compound & symmetry & method & c$_{33}$ [GPa] & c$_{44}$ [GPa] & ν$_{H}$ & longitudinal sound speed in the polycrystalline material [km s⁻¹] & v$_{t}$ (polycrystal) [km s⁻¹] & Debye temperature from elastic constants [K] \\
\hline
Cs$_{2}$TcBr$_{4}$I$_{2}$ & I4/mmm, #139 & PBEsol & 15.90 & 9.01 & 0.299 & 2.058 & 1.102 & 112.8 \\